DFT results

| Formula | Symmetry | Method | Result |
|---|---|---|---|
| BaY2Ag3 | P4/mmm | hybrid DFT (HSE06) | density of states N(E) averaged over approximately EF ± 0.2 eV 0.583 states/eV per atom |
| Ba3Au4 | Immm | DFT (PBEsol) | density of states N(E) averaged over approximately EF ± 0.2 eV 0.591 states/eV per atom; G_VRH 15.51 GPa; Hill-averaged Young's modulus 41.24 GPa; VRH Poisson's ratio 0.330; isotropic aggregate VP 2.545 km s⁻¹; aggregate shear-wave velocity VS 1.283 km s⁻¹ |